Calculated properties

[r2SCAN] RbCdSbBr3Cl3 in P1, +0.8% uniaxial strain parallel to [100]: softest optical mode frequency at q = 0 (negative if unstable) = 24.61 cm⁻¹, average electronic part of the relative permittivity = 3.237, directionally averaged long-wavelength refractive index = 1.799
[r2SCAN] Ba2O5I in C2: softest optical mode frequency at q = 0 (negative if unstable) = 75.28 cm⁻¹
[HSE06] VTiSi in I4/mmm: softest optical mode frequency at q = 0 (negative if unstable) = 126.8 cm⁻¹
[r2SCAN] Sn2Si2Ge in R3m, -1.6% uniaxial strain along [0001]: softest optical mode frequency at q = 0 (negative if unstable) = 37.84 cm⁻¹